Calculated properties

Calculations on hexagonal Sc₃CoAl₃Ga₂ intermetallic (#189) with GGA-PBEsol yield a mean density of states in a window of roughly ±0.2 eV centred on EF of 0.416 states/eV per atom, a shear modulus (VRH average) of 75.60 GPa, a Hill Young's modulus EH of 182.7 GPa, a second-order elastic constant C11 of 191.1 GPa, a second-order elastic constant C12 of 50.41 GPa and a second-order elastic constant C13 of 70.40 GPa.
With HSE06, we obtain for MnAu5 (Cmmm) a formation energy per atom of -0.2 eV atom⁻¹.
With r2SCAN+D4, we obtain for PoTeSe4 (P2/m) a volume of 29 Å^3/atom.
With GGA-PBEsol, we obtain for tetragonal TiMoIr₃Co₃ intermetallic (#115) a formation energy per atom of -0.4 eV atom⁻¹.
With LDA, we obtain for orthorhombic F (#69) (at 2 GPa) a volume of 11 Å^3/atom.
Calculations on Ni6InSb (P-6m2) with vdW-DF2 yield a mean density of states in a window of roughly ±0.2 eV centred on EF of 0.879 states/eV per atom.
With GAM, we obtain for rhombohedral lanthanum cobalt hydride (LaCoH₆) (#166) (remark: without LO-TO splitting) a highest-frequency Γ mode without LO–TO splitting of 1808 cm⁻¹.
With HSE06, we obtain for rhombohedral CsC₂N₂Br (#166) a formation energy per atom of 0.1 eV atom⁻¹.